First-principles data

zirconium tantalum carbide ZrTa2C3 (space group P-3m1, No. 164), (10-10) facet, slab thickness = 8.3 Å | DFT (PBEsol) | work function φ 4.5 eV
AuCuSn2 (space group Pnnm), (010) surface, 7.3 Å film | rev-vdW-DF2 | work function φ 4.4 eV